Computed values

The (7 11 9) surface of TiN [Fm-3m] (unreconstructed, vicinal to N-ended (111), second lowest-energy edge termination in PBEsol at midway chemical potentials, whose least coordinated atom is N with 2 neighbours, stoichiometric) was studied in r2SCAN+rVV10 on rescaled PBEsol geometries (remark: not checked against measurements), where its work function Φ equals 6.8 eV.